Compound	Case	Method	Remark	Result
aqueous cleavage of the Ge-Si bond of Ge(OH)-Si at a corner of a ten-atom cage cut from silicon and capped with H, as on a (111) face, with Si elsewhere (a cluster model of SiGe) by water	3 further explicit waters, in pure water, direct path with no adduct	ωB97M-V/SMD//B3LYP-D4	this method missed its lab check	relative electronic energy of the pre-reactive complex (separated reactants set to zero) -34.3 kJ mol⁻¹; electronic energy of the transition state relative to the separated reactants, Ge-O forms, Ge-Si breaks and H transfer 114.2 kJ mol⁻¹; ΔE_elec of the product complex vs. separated reactants -21.8 kJ mol⁻¹
aqueous oxidation of the Si-Si bond of Si(OH)3-SiH2PH2 (a cluster model of phosphorus-doped silicon) by HO2⁻	3 further explicit waters, etchant at 1 mol/L, multistep oxidation	ωB97M-V/SMD//B3LYP-D4	this method missed its lab check	relative electronic energy of the pre-reactive complex (separated reactants set to zero) -85.0 kJ mol⁻¹; electronic energy ΔE of the first TS (formation of the silicon-oxygen bond) with the isolated reactants as zero -49.7 kJ mol⁻¹; electronic energy of the intermediate (IM, adduct) relative to the separated-reactant asymptote -74.7 kJ mol⁻¹; ΔE_TS2 vs. isolated reactants, Si-O formation + Si-Si scission + O-O scission + H transfer -39.5 kJ mol⁻¹; ΔE_elec of the product complex vs. separated reactants -633.8 kJ mol⁻¹
oxidation of the Si-Si bond in the silicon cluster model SiH(OH)2-SiH3 by aqueous H2O2/NH3	3 further explicit waters, etchant at 1 mol/L, its parts already together, multistep oxidation	ωB97M-V/SMD//B3LYP-D4	this method missed its lab check	relative electronic energy of the pre-reactive complex (separated reactants set to zero) -47.1 kJ mol⁻¹; electronic energy ΔE of the first TS (formation of the silicon-oxygen bond) with the isolated reactants as zero -25.0 kJ mol⁻¹; electronic energy of the intermediate (IM, adduct) relative to the separated-reactant asymptote -44.5 kJ mol⁻¹; electronic energy of the second transition state relative to the separated reactants (Si-O forms, Si-Si breaks, O-O breaks and 2 H transfers) -26.6 kJ/mol; ΔE_elec of the product complex vs. separated reactants -604.2 kJ mol⁻¹
acid hydrolysis of the Ge–O bond in the SiGe cluster model GeH(SiH3)2-OH by aqueous H3O⁺	3 further explicit waters, etchant at 1 mol/L, associative path	ωB97M-V/SMD//B3LYP-D4	this method missed its lab check	relative electronic energy of the pre-reactive complex (separated reactants set to zero) -42.9 kJ mol⁻¹; TS1 electronic energy relative to infinitely separated reactants (Ge-O bond forming, H transferring) -29.2 kJ mol⁻¹; electronic energy of the intermediate (IM, adduct) relative to the separated-reactant asymptote -42.2 kJ mol⁻¹; E_elec(TS2, Ge–O breaking and H transfer) − E_elec(separated reactants) -28.7 kJ mol⁻¹; ΔE_elec of the product complex vs. separated reactants -44.3 kJ mol⁻¹
Si–Ge bond scission in aqueous Si(GeH3)2(OH)-GeH3, a molecular model of SiGe, by H2O with the aid of H3PO4	3 further explicit waters, etchant at 1 mol/L, direct path with no adduct	ωB97M-V/SMD//B3LYP-D4	this method missed its lab check	relative electronic energy of the pre-reactive complex (separated reactants set to zero) -53.3 kJ mol⁻¹; electronic energy of the first transition state relative to the separated reactants (Si-O forms, Si-Ge breaks and H transfer) 33.2 kJ/mol; electronic energy of intermediate IM (target bond cleaved, entering group bonded to the central atom) measured from the separated-reactant limit 24.5 kJ mol⁻¹; electronic energy of the second transition state (2 hydrogen transfers) with respect to the isolated reactants 40.4 kJ mol⁻¹; ΔE_elec of the product complex vs. separated reactants -104.6 kJ mol⁻¹
acid hydrolysis of the Ga–O bond in the Ga2O3 cluster model GaCl2(H2O)-OGa(OH)2(H2O) by aqueous H3O⁺	3 further explicit waters, etchant at 1 mol/L, hydrolysis	ωB97M-V/SMD//B3LYP-D4	this method missed its lab check; includes the metal's uptake of water; the metal may hold too few waters; forms with a further bridge, which can be much lower, were left out	relative electronic energy of the pre-reactive complex (separated reactants set to zero) -106.4 kJ mol⁻¹; electronic energy change from isolated reactants to the transition state for gallium–oxygen bond cleavage -77.0 kJ mol⁻¹; ΔE_elec of the product complex vs. separated reactants -95.7 kJ mol⁻¹
cleavage of the Si–N bond of Si(NH2)2-NH in cyclic Si(NH2)2NH(SiH2NH)3, a cluster model for silicon nitride, by aqueous OH⁻	3 further explicit waters, etchant at 1 mol/L, associative path	ωB97M-V/SMD//B3LYP-D4	this method missed its lab check	relative electronic energy of the pre-reactive complex (separated reactants set to zero) -42.4 kJ mol⁻¹; electronic energy ΔE of the first TS (formation of the silicon-oxygen bond) with the isolated reactants as zero -15.2 kJ mol⁻¹; electronic energy of the intermediate (IM, adduct) relative to the separated-reactant asymptote -68.9 kJ mol⁻¹; E_elec(TS2, Si–N breaking and H transfer) − E_elec(separated reactants) 1.2 kJ mol⁻¹; ΔE_elec of the product complex vs. separated reactants -101.0 kJ mol⁻¹
neutral Ga–N bond hydrolysis in Ga(OH)F(H2O)–NHGa(OH)2(H2O) (GaN cluster model) in water	3 further explicit waters, in pure water, hydrolysis	ωB97M-V/SMD//B3LYP-D4	this method missed its lab check; includes the metal's uptake of water; the metal may hold too few waters; forms with a further bridge, which can be much lower, were left out	relative electronic energy of the pre-reactive complex (separated reactants set to zero) -68.0 kJ mol⁻¹; electronic energy change from isolated reactants to the transition state for gallium–nitrogen bond cleavage -9.6 kJ mol⁻¹; ΔE_elec of the product complex vs. separated reactants -79.1 kJ mol⁻¹
aqueous-phase scission of the silicon–oxygen bond in Si(OH)2F-OSiH3 (a molecular model for SiO2) by the OH⁻ ion	4 further explicit waters, etchant at 1 mol/L, associative path	ωB97M-V/SMD//B3LYP-D4	this method missed its lab check	relative electronic energy of the pre-reactive complex (separated reactants set to zero) -102.9 kJ mol⁻¹; electronic energy of the first saddle point (Si–O bond making with 2 H transfers) relative to the separated-reactant asymptote -48.4 kJ mol⁻¹; electronic energy of the intermediate (IM, adduct) relative to the separated-reactant asymptote -114.4 kJ mol⁻¹; TS2 electronic energy (Si-O bond breaks, vs. free reactants) -70.1 kJ mol⁻¹; ΔE_elec of the product complex vs. separated reactants -95.0 kJ mol⁻¹
acid hydrolysis of the Si–O bond in the SiO2 cluster model SiF3-OSi(OH)3 by aqueous H3O⁺	6 further explicit waters, etchant at 1 mol/L, associative path	ωB97M-V/SMD//B3LYP-D4	this method missed its lab check; probably too high, as the hydronium must stay beside the bond	relative electronic energy of the pre-reactive complex (separated reactants set to zero) -51.5 kJ mol⁻¹; electronic energy of the first intermediate (adduct) relative to the separated reactants -65.1 kJ mol⁻¹; electronic energy ΔE of the second TS (transfer of H) measured from the separated reactants -23.2 kJ mol⁻¹; relative electronic energy of the second intermediate (adduct, separated reactants set to zero) -33.5 kJ mol⁻¹; third-step (Si–O bond scission) transition-state electronic energy relative to the reactants at infinite separation -27.1 kJ mol⁻¹; ΔE_elec of the product complex vs. separated reactants -47.7 kJ mol⁻¹
F⁻-assisted H2O2 oxidation of the Si–H bond in SiF3-H in water	3 further explicit waters, etchant at 1 mol/L, its parts already together, multistep oxidation	ωB97M-V/SMD//B3LYP-D4	this method missed its lab check	relative electronic energy of the pre-reactive complex (separated reactants set to zero) -27.5 kJ mol⁻¹; electronic energy of the first intermediate (adduct) relative to the separated reactants -36.6 kJ mol⁻¹; SCF energy of TS2 relative to the separated reactants, Si-O bond making with H transfer -23.0 kJ mol⁻¹; relative electronic energy of the second intermediate (adduct, separated reactants set to zero) -55.4 kJ mol⁻¹; third-step (Si–O bond scission) transition-state electronic energy relative to the reactants at infinite separation -32.8 kJ mol⁻¹; electronic energy of INT3 (adduct) relative to the separated reactants -53.2 kJ mol⁻¹
the aqueous oxidation of the Ge-Si bond of Ge(SiH3)(OH)F-SiH3 (a cluster model of SiGe) by peracetic acid	3 further explicit waters, etchant at 1 mol/L, multistep oxidation	ωB97M-V/SMD//B3LYP-D4	this method missed its lab check	relative electronic energy of the pre-reactive complex (separated reactants set to zero) -42.4 kJ mol⁻¹; electronic energy of the first saddle point (Si–O bond making with 3 H transfers) relative to the separated-reactant asymptote 14.2 kJ mol⁻¹; ΔE_INT with the bond unbroken vs. separated reactants -8.9 kJ mol⁻¹; electronic energy of the second transition state relative to the separated reactants (Ge-O forms, Ge-Si breaks, O-O breaks and 2 H transfers) 7.2 kJ/mol; ΔE_elec of the product complex vs. separated reactants -513.6 kJ mol⁻¹